Computed values

HSE12s predicts that the (100) surface of Zr3SiO (Cmcm) (3.5 Å film) (remark: doubtful: it includes the strain energy of another functional's geometry) has a surface energy of 1.84 J m-2.
r2SCAN+SOC gives InGaNSb(1 0 0) (Pmn21) (11.5 Å film) a surface energy of 0.25 J m-2.
r²SCAN predicts that 3R-CuAlO2(11-20) (8.5 Å film) has a surface energy of 1.53 J m-2.
BEEF-vdW gives the (0001) surface of Mg2Sc3Pd4 (P-3m1) (8.7 Å film) (remark: doubtful: it includes the strain energy of another functional's geometry) a surface energy of 1.00 J m-2.
HSE06 gives Sc3C(11-20) (R-3m) (4.9 Å film) (remark: doubtful: it includes the strain energy of another functional's geometry) a surface energy of 1.58 J m-2.
HSE06 predicts that the (001) surface of Sc2Se3 (Fddd) (5.7 Å film) has a surface energy of 0.50 J m-2.
PBEsol predicts that HfTi3P2(1 0 0) (I4mm) (7.2 Å film) has a surface energy of 2.20 J m-2.
r2SCAN+SOC predicts that the (110) surface of Sc2HfIn (P4/mmm) (4.6 Å film) has a surface energy of 1.22 J m-2.
HSE06 gives the (100) surface of SrRh2Ga2 (I4/mmm) (6.5 Å film) (remark: doubtful: it includes the strain energy of another functional's geometry) a surface energy of 1.38 J m-2.
EAM (force field) predicts that Co2Pd6Ni(1 0 0) (Fmmm) (7.6 Å film) has a surface energy of 1.71 J m-2.
HSE06 predicts that CdCN2(11-20) (R-3m) (15.9 Å film) has a surface energy of 0.45 J m-2.
vdW-DF2 gives the (0001) surface of ScFe6Ge4 (R-3m) (19.6 Å film) (remark: not the ground state; doubtful: it includes the strain energy of another functional's geometry) a surface energy of 1.00 J m-2.
MACE-MPA-0 (machine-learned potential) gives the (100) surface of V8Ni (I4/mmm) (13.0 Å film) a surface energy of 2.90 J m-2.
PBEsol predicts that Au5Zn4Al(1 1 0) (P4/mmm) (4.5 Å film) has a surface energy of 0.88 J m-2.
PBEsol predicts that the (100) surface of BaTiNiAs2 (I-4m2) (12.0 Å film) (remark: doubtful) has a surface energy of 1.25 J m-2.
PET-MAD-S 1.6 (machine-learned potential) predicts that ScPdAuAg(1 0 0) (I-4m2) (4.0 Å film) has a surface energy of 1.34 J m-2.
PBEsol gives La6RhCo(10-10) (R-3) (9.7 Å film) a surface energy of 0.73 J m-2.
PBEsol predicts that Sc3Co2Zn(1 0 1) (P4/mmm) (5.9 Å film) has a surface energy of 1.93 J m-2.
HISS gives RuIr(0 0 1) (Pmma) (4.7 Å film) (remark: doubtful: it includes the strain energy of another functional's geometry) a surface energy of 3.05 J m-2.
PET-OMAD-S+D3(BJ) (machine-learned potential) gives AgSbSe(0 1 0) (Pnma) (6.4 Å film) a surface energy of 0.49 J m-2.
r²SCAN predicts that TiWCr2N2(1 1 0) (P4mm) (4.1 Å film) has a surface energy of 2.12 J m-2.
PET-OMat-S (machine-learned potential) predicts that Cs5AuAs2(11-20) (R-3m) (9.2 Å film) has a surface energy of 0.18 J m-2.
r2SCAN+SOC predicts that the (100) surface of AuSnBi2 (Pmmn) (3.9 Å film) (remark: doubtful: it includes the strain energy of another functional's geometry) has a surface energy of 0.36 J m-2.
optB88-vdW predicts that YScCu2Ga2(11-20) (P-3m1) (8.5 Å film) (remark: doubtful: it includes the strain energy of another functional's geometry) has a surface energy of 1.77 J m-2.
HSE06 gives MgZrRhIn(1 1 0) (F-43m) (4.6 Å film) (remark: doubtful: it includes the strain energy of another functional's geometry) a surface energy of 1.40 J m-2.
HSE06 gives hexagonal perovskite CsVCl3(11-20) (14.4 Å film) (remark: not the ground state) a surface energy of 0.15 J m-2.
r²SCAN gives BaMn2Bi2(1 0 0) (I4/mmm) (6.8 Å film) (remark: not the ground state; doubtful: it includes the strain energy of another functional's geometry) a surface energy of 0.80 J m-2.
HSE06 predicts that the (110) surface of FrInO2 (I-42d) (6.7 Å film) has a surface energy of 0.66 J m-2.
AM05 predicts that SrLa4Ag5(1 1 0) (P4/mmm) (10.7 Å film) (remark: doubtful: it includes the strain energy of another functional's geometry) has a surface energy of 0.86 J m-2.
LDA predicts that Co2TlSe2(1 0 1) (I4/mmm) (7.3 Å film) (remark: doubtful: it includes the strain energy of another functional's geometry) has a surface energy of 0.64 J m-2.
PBEsol gives Ag2Cu2In(10-11) (R-3m) (10.0 Å film) a surface energy of 0.63 J m-2.
PBEsol gives Zr3TiN4(1 0 0) (I4/mmm) (9.0 Å film) a surface energy of 1.58 J m-2.